Simulation summary

## FeZr6Cl14 in Cmce
r²SCAN+rVV10 results
remark: without LO-TO splitting
highest phonon wavenumber at q = 0 (without LO–TO splitting): 380 cm⁻¹

## Ag3 Ca2 O6 Ta1 in C2/m, No. 12, conduction electrons
r²SCAN+SOC results
thermopower at 600 K for a doping level of 1e+18 cm⁻³: -535 uV/K
thermopower at 600 K for a doping level of 1e+19 cm⁻³: -339 uV/K
thermopower at 600 K for a doping level of 1e+20 cm⁻³: -158 uV/K
thermopower at 600 K for a doping level of 1e+21 cm⁻³: -54 uV/K

## InGaO3 in R-3
r2SCAN results
average static dielectric constant: 12.9
average polar phonon energy: 73 meV
average phonon energy: 44 meV

## Ba1 Cd1 Ge1 in P6₃/mmc, No. 194, conduction electrons
HSE06+SOC results
thermopower at 300 K for a doping level of 1e+18 cm⁻³: -11 uV/K
thermopower at 300 K for a doping level of 1e+19 cm⁻³: -15 uV/K
thermopower at 300 K for a doping level of 1e+20 cm⁻³: -41 uV/K
thermopower at 300 K for a doping level of 1e+21 cm⁻³: -45 uV/K